DFT results

We ran GGA-PBEsol on orthorhombic CoFe14Mn [Cmmm, orthorhombic] (-1% uniaxial strain along [100]) and found that its longest distance from Mn to its first shell of neighbours is 2.412 Å and its mean transverse strain is 0.345 %. We ran r2SCAN meta-GGA on orthorhombic FeMnNb [Imma, orthorhombic] (-1% uniaxial strain along [100]) and found that its longest distance from Mn to its first shell of neighbours is 2.378 Å and its mean transverse strain is 0.339 %.